Task: estimate the transition-state theory on ωB97M(2)//PBE0-D3(BJ) result for the gas-phase reaction SiCl3(OiPr) → SiCl3(OH) + propene (remark: not checked against measurements).
Answer: log10 of the high-pressure rate constant in s⁻¹ (200 °C) -11.2, log10 of the high-pressure rate constant in s⁻¹ (300 °C) -6.8 and log10 of the high-pressure rate constant in s⁻¹ (400 °C) -3.7

Q: What does transition-state theory on r2SCAN-D4//PBE0-D3(BJ) give for the gas-phase reaction In(NHMe)3 → InH(NHMe)2 + HN=CH2 (remark: not checked against measurements)?
A: The log10 of the high-pressure rate constant in s⁻¹ (200 °C) is -3.6, the log10 of the high-pressure rate constant in s⁻¹ (300 °C) is -0.7 and the log10 of the high-pressure rate constant in s⁻¹ (400 °C) is 1.4.

Task: estimate the transition-state theory on r2SCAN-D4//PBE0-D3(BJ) result for the gas-phase reaction BMe2(NHiPr) → BMe2(NH2) + propene (remark: not checked against measurements).
Answer: log10 of the high-pressure rate constant in s⁻¹ (200 °C) -22.3, log10 of the high-pressure rate constant in s⁻¹ (300 °C) -15.9 and log10 of the high-pressure rate constant in s⁻¹ (400 °C) -11.4

Q: What does transition-state theory on CCSD(T)//PBE0-D3(BJ) give for the gas-phase reaction SbH2(OMe) → SbH + MeOH (remark: not checked against measurements; the products need a change of spin)?
A: The log10 of the high-pressure rate constant in s⁻¹ (200 °C) is -7.9, the log10 of the high-pressure rate constant in s⁻¹ (300 °C) is -4.1 and the log10 of the high-pressure rate constant in s⁻¹ (400 °C) is -1.5.

Task: estimate the transition-state theory on PBE0-D3(BJ) result for the gas-phase reaction Si(OMe)4 → SiH(OMe)3 + HCHO (remark: not checked against measurements).
Answer: log10 of the high-pressure rate constant in s⁻¹ (200 °C) -21.7, log10 of the high-pressure rate constant in s⁻¹ (300 °C) -15.5 and log10 of the high-pressure rate constant in s⁻¹ (400 °C) -11.2

Q: What does transition-state theory on ωB97M(2)//PBE0-D3(BJ) give for the gas-phase reaction TiCl3(OEt) → TiCl3(OH) + C2H4 (remark: not checked against measurements)?
A: The log10 of the high-pressure rate constant in s⁻¹ (200 °C) is -11.3, the log10 of the high-pressure rate constant in s⁻¹ (300 °C) is -6.9 and the log10 of the high-pressure rate constant in s⁻¹ (400 °C) is -3.8.

Task: estimate the transition-state theory on CCSD(T)//PBE0-D3(BJ) result for the gas-phase reaction BH2(OiPr) → BH2(OH) + propene (remark: not checked against measurements).
Answer: log10 of the high-pressure rate constant in s⁻¹ (200 °C) -14.8, log10 of the high-pressure rate constant in s⁻¹ (300 °C) -9.7 and log10 of the high-pressure rate constant in s⁻¹ (400 °C) -6.1

Task: estimate the transition-state theory on PBE0-D3(BJ) result for the gas-phase reaction Zn(iBu)Cl → ZnHCl + Me2C=CH2 (remark: not checked against measurements).
Answer: log10 of the high-pressure rate constant in s⁻¹ (200 °C) -8.7, log10 of the high-pressure rate constant in s⁻¹ (300 °C) -4.8 and log10 of the high-pressure rate constant in s⁻¹ (400 °C) -2.1

Q: What does transition-state theory on ωB97M-V//PBE0-D3(BJ) give for the gas-phase reaction WO(OiPr)4 → WO(OH)(OiPr)3 + propene (remark: not checked against measurements)?
A: The log10 of the high-pressure rate constant in s⁻¹ (200 °C) is -10.9, the log10 of the high-pressure rate constant in s⁻¹ (300 °C) is -6.6 and the log10 of the high-pressure rate constant in s⁻¹ (400 °C) is -3.6.

Task: estimate the transition-state theory on PBE0-D3(BJ) result for the gas-phase reaction TaCl4(OiPr) → TaCl4(OH) + propene (remark: not checked against measurements).
Answer: log10 of the high-pressure rate constant in s⁻¹ (200 °C) -4.2, log10 of the high-pressure rate constant in s⁻¹ (300 °C) -1.0 and log10 of the high-pressure rate constant in s⁻¹ (400 °C) 1.3

Task: estimate the transition-state theory on ωB97M(2)//PBE0-D3(BJ) result for the gas-phase reaction GaH2(nPr) → GaH3 + propene (remark: not checked against measurements).
Answer: log10 of the high-pressure rate constant in s⁻¹ (200 °C) -1.6, log10 of the high-pressure rate constant in s⁻¹ (300 °C) 0.9 and log10 of the high-pressure rate constant in s⁻¹ (400 °C) 2.7

Q: What does transition-state theory on CCSD(T)//PBE0-D3(BJ) give for the gas-phase reaction TiCl3(NEt2) → TiHCl3 + EtN=CHMe (remark: not checked against measurements; the saddle lies below the separated products)?
A: The log10 of the high-pressure rate constant in s⁻¹ (200 °C) is -9.4, the log10 of the high-pressure rate constant in s⁻¹ (300 °C) is -5.5 and the log10 of the high-pressure rate constant in s⁻¹ (400 °C) is -2.7.

Task: estimate the transition-state theory on ωB97M(2)//PBE0-D3(BJ) result for the gas-phase reaction TaCl4(NEtMe) → TaHCl4 + MeN=CHMe (remark: not checked against measurements; the saddle lies below the separated products).
Answer: log10 of the high-pressure rate constant in s⁻¹ (200 °C) -5.0, log10 of the high-pressure rate constant in s⁻¹ (300 °C) -1.8 and log10 of the high-pressure rate constant in s⁻¹ (400 °C) 0.4

Q: What does transition-state theory on ωB97M(2)//PBE0-D3(BJ) give for the gas-phase reaction Al(NiPr2)3 → Al(NHiPr)(NiPr2)2 + propene (remark: not checked against measurements)?
A: The log10 of the high-pressure rate constant in s⁻¹ (200 °C) is -17.3, the log10 of the high-pressure rate constant in s⁻¹ (300 °C) is -12.0 and the log10 of the high-pressure rate constant in s⁻¹ (400 °C) is -8.3.

Task: estimate the transition-state theory on r2SCAN-D4//PBE0-D3(BJ) result for the gas-phase reaction GeH3(NEt2) → GeH3(NHEt) + C2H4 (remark: not checked against measurements).
Answer: log10 of the high-pressure rate constant in s⁻¹ (200 °C) -15.1, log10 of the high-pressure rate constant in s⁻¹ (300 °C) -10.1 and log10 of the high-pressure rate constant in s⁻¹ (400 °C) -6.6

Q: What does transition-state theory on r2SCAN-D4//PBE0-D3(BJ) give for the gas-phase reaction TaHCl4 → TaCl3 + HCl (remark: not checked against measurements; the saddle lies below the separated products; a ground state's spin is unsure; the program warned about an electronic state)?
A: The log10 of the high-pressure rate constant in s⁻¹ (200 °C) is -13.0, the log10 of the high-pressure rate constant in s⁻¹ (300 °C) is -8.3 and the log10 of the high-pressure rate constant in s⁻¹ (400 °C) is -5.0.

Q: What does transition-state theory on ωB97M-V//PBE0-D3(BJ) give for the gas-phase reaction Te(NEtMe)2 → TeH(NEtMe) + MeN=CHMe (remark: not checked against measurements; unsure, as CCSD(T) disagrees)?
A: The log10 of the high-pressure rate constant in s⁻¹ (200 °C) is -9.9, the log10 of the high-pressure rate constant in s⁻¹ (300 °C) is -5.7 and the log10 of the high-pressure rate constant in s⁻¹ (400 °C) is -2.8.

Q: What does transition-state theory on ωB97M-V//PBE0-D3(BJ) give for the gas-phase reaction GeCl3(NHtBu) → GeCl3(NH2) + Me2C=CH2 (remark: not checked against measurements)?
A: The log10 of the high-pressure rate constant in s⁻¹ (200 °C) is -15.6, the log10 of the high-pressure rate constant in s⁻¹ (300 °C) is -10.4 and the log10 of the high-pressure rate constant in s⁻¹ (400 °C) is -6.8.

Task: estimate the transition-state theory on CCSD(T)//PBE0-D3(BJ) result for the gas-phase reaction Zn(NMe2)2 → ZnH(NMe2) + MeN=CH2 (remark: not checked against measurements).
Answer: log10 of the high-pressure rate constant in s⁻¹ (200 °C) -5.8, log10 of the high-pressure rate constant in s⁻¹ (300 °C) -2.3 and log10 of the high-pressure rate constant in s⁻¹ (400 °C) 0.1

Task: estimate the transition-state theory on PBE0-D3(BJ) result for the gas-phase reaction SnH3(NHMe) → SnH4 + HN=CH2 (remark: not checked against measurements).
Answer: log10 of the high-pressure rate constant in s⁻¹ (200 °C) -16.6, log10 of the high-pressure rate constant in s⁻¹ (300 °C) -11.4 and log10 of the high-pressure rate constant in s⁻¹ (400 °C) -7.8

Q: What does transition-state theory on CCSD(T)//PBE0-D3(BJ) give for the gas-phase reaction SeH(NEtMe) → SeH(NHMe) + C2H4 (remark: not checked against measurements)?
A: The log10 of the high-pressure rate constant in s⁻¹ (200 °C) is -16.5, the log10 of the high-pressure rate constant in s⁻¹ (300 °C) is -11.2 and the log10 of the high-pressure rate constant in s⁻¹ (400 °C) is -7.5.

Q: What does transition-state theory on ωB97M(2)//PBE0-D3(BJ) give for the gas-phase reaction SiH2Cl2 → SiCl2 + H2 (remark: not checked against measurements)?
A: The log10 of the high-pressure rate constant in s⁻¹ (200 °C) is -21.7, the log10 of the high-pressure rate constant in s⁻¹ (300 °C) is -15.5 and the log10 of the high-pressure rate constant in s⁻¹ (400 °C) is -11.2.

Q: What does transition-state theory on ωB97M(2)//PBE0-D3(BJ) give for the gas-phase reaction Se(NEt2)2 → Se(NHEt)(NEt2) + C2H4 (remark: not checked against measurements)?
A: The log10 of the high-pressure rate constant in s⁻¹ (200 °C) is -16.7, the log10 of the high-pressure rate constant in s⁻¹ (300 °C) is -11.4 and the log10 of the high-pressure rate constant in s⁻¹ (400 °C) is -7.7.

Q: What does transition-state theory on PBE0-D3(BJ) give for the gas-phase reaction Te(OMe)2 → TeH(OMe) + HCHO (remark: not checked against measurements)?
A: The log10 of the high-pressure rate constant in s⁻¹ (200 °C) is -6.2, the log10 of the high-pressure rate constant in s⁻¹ (300 °C) is -2.8 and the log10 of the high-pressure rate constant in s⁻¹ (400 °C) is -0.4.

Task: estimate the transition-state theory on r2SCAN-D4//PBE0-D3(BJ) result for the gas-phase reaction SiH3(NEt2) → SiH3(NHEt) + C2H4 (remark: not checked against measurements).
Answer: log10 of the high-pressure rate constant in s⁻¹ (200 °C) -17.4, log10 of the high-pressure rate constant in s⁻¹ (300 °C) -12.0 and log10 of the high-pressure rate constant in s⁻¹ (400 °C) -8.2

Q: What does transition-state theory on ωB97M(2)//PBE0-D3(BJ) give for the gas-phase reaction WO(OiPr)4 → W(O)H(OiPr)3 + Me2CO (remark: not checked against measurements)?
A: The log10 of the high-pressure rate constant in s⁻¹ (200 °C) is -6.3, the log10 of the high-pressure rate constant in s⁻¹ (300 °C) is -2.8 and the log10 of the high-pressure rate constant in s⁻¹ (400 °C) is -0.4.

Q: What does transition-state theory on ωB97M(2)//PBE0-D3(BJ) give for the gas-phase reaction Sb(iBu)3 → SbH(iBu)2 + Me2C=CH2 (remark: not checked against measurements)?
A: The log10 of the high-pressure rate constant in s⁻¹ (200 °C) is -15.4, the log10 of the high-pressure rate constant in s⁻¹ (300 °C) is -10.2 and the log10 of the high-pressure rate constant in s⁻¹ (400 °C) is -6.6.

Q: What does transition-state theory on PBE0-D3(BJ) give for the gas-phase reaction SiH3(CH2Ph) → SiH2 + toluene (remark: not checked against measurements)?
A: The log10 of the high-pressure rate constant in s⁻¹ (200 °C) is -16.7, the log10 of the high-pressure rate constant in s⁻¹ (300 °C) is -11.4 and the log10 of the high-pressure rate constant in s⁻¹ (400 °C) is -7.6.

Task: estimate the transition-state theory on PBE0-D3(BJ) result for the gas-phase reaction BH2Ph → BH + C6H6 (remark: not checked against measurements).
Answer: log10 of the high-pressure rate constant in s⁻¹ (200 °C) -31.1, log10 of the high-pressure rate constant in s⁻¹ (300 °C) -23.2 and log10 of the high-pressure rate constant in s⁻¹ (400 °C) -17.6

Task: estimate the transition-state theory on ωB97M-V//PBE0-D3(BJ) result for the gas-phase reaction SiH2(NHtBu)2 → SiH2(NH2)(NHtBu) + Me2C=CH2 (remark: not checked against measurements).
Answer: log10 of the high-pressure rate constant in s⁻¹ (200 °C) -20.3, log10 of the high-pressure rate constant in s⁻¹ (300 °C) -14.5 and log10 of the high-pressure rate constant in s⁻¹ (400 °C) -10.3

Q: What does transition-state theory on ωB97M(2)//PBE0-D3(BJ) give for the gas-phase reaction SnH3(OMe) → SnH4 + HCHO (remark: not checked against measurements)?
A: The log10 of the high-pressure rate constant in s⁻¹ (200 °C) is -13.1, the log10 of the high-pressure rate constant in s⁻¹ (300 °C) is -8.6 and the log10 of the high-pressure rate constant in s⁻¹ (400 °C) is -5.4.

Q: What does transition-state theory on ωB97M-V//PBE0-D3(BJ) give for the gas-phase reaction HfCl3(OiPr) → HfCl3(OH) + propene (remark: not checked against measurements)?
A: The log10 of the high-pressure rate constant in s⁻¹ (200 °C) is -12.6, the log10 of the high-pressure rate constant in s⁻¹ (300 °C) is -8.0 and the log10 of the high-pressure rate constant in s⁻¹ (400 °C) is -4.8.